{"compound": "wurtzite Al0.67Sc0.33N(0001) film sandwiched between Ti-terminated TiN(111) electrodes under short-circuit conditions", "system": "8 cation planes thick, ordered alloy with zigzag chains of the rarer cation, rock-salt TiN strained to fit the film, single domain, with 1/3 N added for each outermost cation at its top interface", "method": "TASK on r²SCAN+rVV10 geometries", "remark": "not checked against measurements; the electrode is strained by up to 5.6%; an interface reacted; carriers spilled into the film in r2SCAN+rVV10, so barriers and fields reflect a pinned band edge, not the interface", "shift in the average of the top and bottom electron barriers on switching the polarization from down to up [eV]": 0.51}
{"compound": "MAX-phase Ti2GeC", "system": "r2SCAN lattice parameters and atomic positions", "method": "r²SCAN + spin-orbit coupling", "⟨vF⟩ [×10⁵ m/s]": 5.54}
{"compound": "W", "space_group": "Im-3m", "system": "hop of a single Ga impurity into an adjacent W vacancy, jump vector (0.5, 0.5, 0.5) in fractional coordinates, jump length 2.74 Å", "method": "RPBE", "remark": "not checked against measurements", "migration energy Em [eV]": 0.21}
{"compound": "gaseous Sb(NH2)3", "system": "name: triamidoantimony", "method": "ωB97X-D3(BJ)", "zero-point energy correction [eV]": 2.095}
{"compound": "H⁺ fragment ion production via e⁻ + TiHF3 → TiF3 + H⁺ + 2e⁻ in the gas phase", "method": "r²SCAN-D4//ωB97X-D3(BJ)", "remark": "not checked against measurements", "thermochemical threshold at 0 K [eV]": 16.13}
{"compound": "tetragonal PbTiO3", "space_group": "P4mm", "system": "Ta in an interstitial position", "method": "DD-RSH-CAM", "remark": "this charge state isn't settled", "shortest Ta–O bond length, q = 0 [Å]": 1.92, "shortest Ta–O bond length, q = -1 [Å]": 1.95}
{"compound": "β-Si3N4", "system": "complex formed by a Hf-for-Si substitution and a B-for-Si substitution, charge 0, C1 but nearly Cs symmetry, local vibrational mode: the 2nd highest of 3, in a phonon gap", "method": "r2SCAN", "remark": "its lab check passed, but had no case like this; may lie within the host's longitudinal optical band", "harm. freq. [cm-1]": 773, "mode wavenumber in the harmonic approximation (defect B as B-10 rather than B-11) [cm-1]": 789, "harmonic LVM frequency for ¹⁵N instead of ¹⁴N at one nitrogen located 1.58 Å from the defect boron [cm-1]": 765}
{"compound": "(2×2) oxygen-covered Ru(0001) surface at 1/4 monolayer coverage in hcp sites", "system": "reaction MoO2Cl2 → MoO2Cl* + Cl* (dissociative adsorption), in-plane supercell area 1.01 nm²", "method": "r²SCAN+rVV10", "Bader charge of the reacting Ru atom at the transition state [e]": 0.07, "Bader charge of the reacting O atom at the transition state [e]": -1.04, "Bader charge of the reacting Mo atom at the transition state [e]": 2.28, "Bader charge of the reacting Cl atom at the transition state [e]": -0.50}